Calculated properties

rhombohedral LaAlO3 (R-3c), Co on Al's site, net spin 1 μB at charge +1 and 0 μB at charge 0 / HISS + one-dimensional multiphonon theory with HSE06 coupling (remark: other routes probably dominate; such values missed their lab check badly, and real capture can be far faster) / direct multiphonon capture cross-section at 300 K (hole capture at charge 0) 1.2e-17 cm²
4H-SiC (P6₃mc), silicon–boron defect pair (Si_C–B_C), 4H polytype, charge 0, spin 1/2, on the quasi-cubic site of C and the quasi-cubic site of C, about C1 symmetry, nucleus: C with 4 Si at 1.88 to 1.89 Å, 3.11 Å from the atom with the most spin / r2SCAN on HSE06 geometries / net spin on the atom (in its Voronoi cell) 0.053 electrons
bare Si(100), with buckled dimers (p(2×2)), band of the bend of CH bonded to two C and Hf (mixed with the C-C stretch of CH bonded to two C and Hf; antisymmetric deformation of CH3 bonded to N; the highest in wavenumber of 6 such; 2 modes per cell) at the reacting site after the step HfCp(NMe2)3 → Hf(C5H5)(NMe2)2* + NMe2*, 1.2 nm² cell / DFT (PBEsol) (remark: not checked against measurements; the product may have lower forms) / infrared intensity (per cell, field normal to the surface) 0.3 km/mol
WO₃ (P2₁/c), interstitial palladium (Pdᵢ) / DD-RSH-CAM (remark: a lower state may be missing; less sure for a partly filled d or f shell; a charge may not be stable; this method missed its lab check) / transition level above valence band (+3/+2) 2.13 eV / transition level below conduction band (+3/+2) 1.73 eV / transition level above valence band (+2/+1) 2.33 eV / transition level below conduction band (+2/+1) 1.53 eV